We ran r²SCAN on Rb substituting for Cs (9-fold site) in Cs3HSe2O8 in C2/m (1 in 6) (remark: doubtful: the cell isn't fully relaxed) and found that its substitution energy is 0.10 eV.
We ran rMS-RPBEl on Hf_Zr in rhombohedral ZrNb3C3 in R3m (1/4 substitution) (remark: doubtful: it includes the strain energy of another functional's geometry) and found that its substitution energy is -0.08 eV.
When Re_W in tetragonal WMo2Al in P4_2/mmc (1/8 substitution) is calculated with r²SCAN, the substitution energy is -0.26 eV.
We ran HSE06 on F_O (4-fold site) in tetragonal KNaGdTaO5 in P4/nmm (1/20 substitution) (remark: doubtful: it includes the strain energy of another functional's geometry) and found that its substitution energy is 1.30 eV.